Calculated properties

Calculations on Y2C(10-14) on a ScBO3(10-14) substrate with r²SCAN+rVV10 (remark: this method failed a lab check: work of separation) yield an ideal work of separation (W_sep) of 1.45 J/m2.
Calculations on Mg deposited on Ge(110) with r²SCAN with HSE06 band edges yield an n-SBH of 0.58 eV and a p-SBH of 0.08 eV.
With r²SCAN+rVV10 with dielectric-dependent hybrid r²SCAN band edges, we obtain for the InGaP2(112) [zincblende (110)]/MgGeAs2(110) heterojunction (remark: not checked against measurements) a valence band step from MgGeAs2 to InGaP2 of 0.00 eV and a conduction band step from MgGeAs2 to InGaP2 of 0.22 eV.
With r²SCAN with HSE06 band edges, we obtain for ZrZn2 deposited on SiGe(001) (remark: this method failed its lab check) an n-SBH of 0.34 eV and a p-SBH of 0.69 eV.
Calculations on Rh2Ge on β-Ga2O3(100) with r²SCAN with HSE06 band edges (remark: this method failed its lab check) yield an n-SBH of 0.47 eV and a p-SBH of 3.72 eV.
Calculations on Tb(10-10)/TiS3(001) with r²SCAN+rVV10 with HSE06 band edges (remark: this method failed a lab check: a barrier's change between two metals on one substrate; 4f levels left out) yield an n-SBH of 0.03 eV and a p-SBH of 1.05 eV.
With hybrid DFT (HSE06), we obtain for the CuAlS2(101)/CuGaS2(101) heterojunction, fit 2 (remark: not checked against measurements) a valence band step from CuGaS2 to CuAlS2 of -0.24 eV and a conduction band step from CuGaS2 to CuAlS2 of 0.70 eV.
Calculations on the Hg0.3125Cd0.25Mg0.4375S/MgSTe (6.25% Te) heterojunction, strained to GaAs (001) with HSE06 with spin–orbit coupling yield a conduction band step from Hg0.3125Cd0.25Mg0.4375S to MgS0.9375Te0.0625 of 1.368 eV, a valence band step from MgS0.9375Te0.0625 to Hg0.3125Cd0.25Mg0.4375S of 0.080 eV, a theoretical E_g(Hg0.3125Cd0.25Mg0.4375S) of 2.183 eV and a theoretical E_g(MgS0.9375Te0.0625) of 3.631 eV.
With r²SCAN+rVV10, we obtain for Pd(001) on Al-ended Ti2AlN(0001) (211 MAX structure) an interface spacing of 1.77 Å.
Calculations on the SnO2-terminated cubic perovskite-type BaSnO3(001)–Co(0001) interface with r²SCAN+rVV10 with HSE06 band edges yield an n-SBH of -0.14 eV.
With r²SCAN with HSE06 band edges, we obtain for IrSi deposited on AlGaSb2(001) (remark: this method failed a lab check: a barrier's change between two contacts on one III–V crystal; this method failed a lab check: a barrier's change between two nitrides or other such compounds on Si or Ge) an n-SBH of 0.35 eV and a p-SBH of 0.50 eV.
Calculations on an Y3Nb/SiO2 gate stack with r²SCAN with HSE06 band edges (remark: a learned potential made the glass; doubtful) yield a p-SBH of 5.96 eV.